Q: What does rev-vdW-DF2 give for Mo((CH3)3CN)2(N(CH3)2)2 adsorbed on Mo(321) precovered with 9.0 NH per nm² (1.67 nm² cell) (remark: the layer rearranges into a higher form than its reference, and a lower one may exist; it may split as it lands; the search may have missed a lower arrangement of the layer)?
A: The minimum Mo-Mo bond length between adsorbate and surface is 3.08 Å, the shortest N–Mo bond length between adsorbate and surface is 2.20 Å, the length of the longest C-C bond within the adsorbed species is 1.54 Å, the longest intra-adsorbate Mo-N bond length is 2.13 Å and the longest intra-adsorbate C-N bond length is 1.48 Å.